At the GFN1-xTB (tight binding) level, ordered AlAs<sub>0.75</sub>Sb<sub>0.25</sub> (space group Pmm2, #25) (remark: without LO-TO splitting) shows a top optical phonon of 358 cm-1.
According to PET-OMAD-S (machine-learned potential), NaYAsBr (space group R3m, #160) (+2% (0001) biaxial strain) (remark: without LO-TO splitting) has a top optical phonon of 194 cm-1.
At the PBE+D3(BJ) level, ordered In<sub>0.5</sub>Al<sub>0.5</sub>Sb (space group P-4m2, #115) (under uniaxial strain of +0.5% in the [100] direction) (remark: without LO-TO splitting) shows a top optical phonon of 312 cm-1.
According to DFT-PBE, 2H-silver (remark: without LO-TO splitting) has a top optical phonon of 153 cm-1.
At the EAM (force field) level, MoSi2-type Au<sub>2</sub>Al (under uniaxial strain of -1% in the [001] direction) (remark: without LO-TO splitting) shows a top optical phonon of 229 cm-1.
At the DFT (r2SCAN) level, ordered Al<sub>0.5</sub>In<sub>0.5</sub>N (space group Cm, #8) (+1.5% biaxial strain in (001), no Poisson relaxation) (remark: without LO-TO splitting) shows a top optical phonon of 692 cm-1.
At the PET-OMat-S (machine-learned potential) level, ordered Hf<sub>0.5</sub>Zr<sub>0.5</sub>GeO<sub>4</sub> (space group Pmmm, #47) (remark: without LO-TO splitting) shows a top optical phonon of 847 cm-1.
According to DFT (r2SCAN), ordered PbSe<sub>0.75</sub>S<sub>0.25</sub> (space group Pm-3m, #221) (remark: without LO-TO splitting) has a top optical phonon of 89 cm-1.